DFT results

Within DFT-r2SCAN, In2SnO5 (Pnma, orthorhombic) is found to have a cell volume per atom of 13 Å^3/atom.
Within DFT-r2SCAN, NaYIrO4 (Pnma, orthorhombic) is found to have a volumetric mass density of 7.34 g/cm3, a ΔE vs. competing phases of 52 meV/atom and a cohesive energy of 5.52 eV/atom.
TiS2 (R3m) was studied in r2SCAN+rVV10, where its volumetric mass density equals 3.19 g/cm3, its ΔE vs. competing phases equals 167 meV/atom and its cohesive energy equals 5.02 eV/atom. In the lab, TiS2 (CdI2 type, P-3m1) shows a density of 3.242 g/cm³ (single crystal, measured density). In the lab, TiS2 (P-3m1) shows a cohesive energy of 4.94 eV per atom (heats of formation).
U2IrC2 (I4/mmm, tetragonal) was studied in DFT-r2SCAN, where its bulk modulus K equals 180 GPa.
Within r2SCAN+rVV10, thallium gallium telluride (I4/mcm, tetragonal) is found to have a minimum anti-site pair energy of 1.68 eV.
double perovskite Ba2YBiO6 (Fm-3m) was studied in an optimally tuned hybrid (PBE-based, with a spin-orbit correction), where its offset of the lowest direct gap above the band gap, calculated with the optimally tuned hybrid equals 0.00 eV.
A neutral N vacancy in Y3HfN4 (Cmmm) was studied in r2SCAN with the RPA's correction, where its formation energy of a neutral N vacancy including the random phase approximation correction equals 4.22 eV.
Within PET-MAD scaled to r2SCAN, in a cluster expansion on structures that the potential relaxed and DFT didn't, TcGaSi (I4/mmm, tetragonal) (pair: Ga Si) (remark: for two elements that lie mostly apart) is found to have an order–disorder temperature TOD from a cluster expansion fitted to ML-potential energies and scaled to DFT of 3450 K.
Mo2Co (I4/mcm, tetragonal) was studied in DFT-r2SCAN, where its net magnetic moment μ equals 0.0 μB per atom.
Within a learned potential (on structures that it relaxed and DFT didn't), barium manganese niobate (P-3m1, trigonal) (ion: H, by: interstitial, directions: 1) is found to have a lowest barrier to long-range interstitial H migration from a machine-learned interatomic potential of 0.638 eV.
Te2SO7 (Pmn21, orthorhombic) (scheme: MBD, parts: layers) was studied in HSE06 without dispersion (on r2SCAN+rVV10's structures), where its exfoliation energy (HSE06, no vdW correction) equals 22.3 meV/Å².
Within DFT-HSE06, Mg3ZnS4 (P-43m) is found to have a calculated smallest direct band-gap energy Eg,dir of 4.14 eV.
CuAu-ordered InGaP2 (P-4m2, tetragonal) was studied in DFT-r2SCAN, where its cell volume per atom equals 23 Å^3/atom.
Within r2SCAN, with faces that a learned potential relaxed and DFT didn't, double perovskite Ba2MgOsO6 is found to have an E_form of a 5 nm particle from MLFF-relaxed slabs not re-relaxed in DFT of -2.334 eV/atom.
MoGa2 (Fddd) was studied in DFT-r2SCAN, where its bulk modulus K equals 161 GPa.
Within r2SCAN+rVV10, tetrapalladium sulfide (P-421c, tetragonal) is found to have a volumetric mass density of 10.35 g/cm3, a ΔE vs. competing phases of -11 meV/atom, a cohesive energy of 4.40 eV/atom and an electronic DOS g(EF) of 0.48 per eV per atom. Measurements on it find a density of 10.27 g/cm³ (single crystal, 298 K).
Niobium replacing hafnium (Nb_Hf) in CsHf2Br9 (P2/c, monoclinic) was studied in the study of a defect in HSE06 (on r2SCAN+rVV10's structures), where its HSE06 acceptor ionisation energy of the defect, measured from the top of the valence band equals 3.04 eV, its deepest defect energy level above the VBM or below the CBM, whichever is closer (DFT-HSE06) equals 1.54 eV and its HSE06 donor transition level of the dopant below the conduction-band minimum equals 2.58 eV.
Within DFT-r2SCAN, LaAsSe (Pnma) is found to have a cell volume per atom of 26 Å^3/atom.
Ti3O3N2 (Cmcm, orthorhombic) was studied in r2SCAN+rVV10, where its cell volume per atom equals 11 Å^3/atom.
Cr7(PO4)6 (P-1, triclinic) was studied in r2SCAN+rVV10, where its bulk modulus K equals 147 GPa.
A (001) slab of Hf4TiC5 (I4/m, tetragonal) was studied in the study of adsorption in HSE06+D4 (starting from r2SCAN's structures), where its ΔE_O* (HSE06+D4) equals -0.04 eV.
GdBi3 (P63/mmc, hexagonal) was studied in r2SCAN+rVV10, where its rigidity modulus equals 9 GPa and its Young's modulus equals 26 GPa.
SnPO3F (P21/c) was studied in r2SCAN+rVV10, where its rigidity modulus equals 21 GPa and its Young's modulus equals 50 GPa.
Within r2SCAN+rVV10, a (10-12) slab of Sc5As4Te (P63/mmc, hexagonal) is found to have a WF of 3.9 eV.